Formula & Space group & Case & Theory & Remark & Result \\
\hline
CuAuHgSiSe4 & I-4 & - & r2SCAN+D3(BJ) & - & volume 23.7 Å³/atom \\
AsBaO6V & P312 & - & PBEsol+U & - & hole mass (harmonic mean over directions) 2.010 m_e \\
Ca4O9Ta2 & P6_3/m & - & DFT (PBEsol) & - & hole mass (harmonic mean over directions) 2.860 m_e; shear modulus (Hill average) 50.56 GPa; Young's modulus (Hill average) 131.0 GPa; elastic constant C11 215.0 GPa; elastic constant C12 104.2 GPa \\
Co3PtAl4 & R3 & - & DFT (r2SCAN) & - & net moment 0.31 μB/atom \\
BaNO2Ta & P4mm & - & hybrid DFT (HSE06) & - & volume 14.2 Å³/atom \\
CoCu3Ni2Sn6 & R-3 & - & SOGGA & - & density of states within about 0.4 eV of the Fermi level 0.496 states/eV per atom; energy of mixing from NiCuSn2 and CoCuSn2 in the P-3m1 structure 0.798 meV/atom \\
AlGa2PSb2 & P3m1 & (10-10) in-plane biaxial strain of +2% & DFT (r2SCAN) & - & volume 26.9 Å³/atom \\
ordered CsK0.5Rb0.5AuP & Pm & under 2 GPa pressure & GW (G0W0 from r2SCAN) & - & calculated band gap 1.59 eV \\
ScZn2 & P-62m & - & r2SCAN+D3(BJ)-ATM & - & volume 16.7 Å³/atom \\
Ba2BrClH2O2 & P3m1 & same cell size and shape as Sr2H2O2ClBr & hybrid DFT (HSE06) & - & calculated band gap 6.34 eV \\
MoO12Y6 & R-3 & - & PET-MAD-S 1.6 (machine-learned potential) & - & volume 13.5 Å³/atom \\
Cl4Fr2I2Mn & I4/mmm & (001) in-plane biaxial strain of -0.5% & DFT (r2SCAN) & without LO-TO splitting & top optical phonon 341 cm-1 \\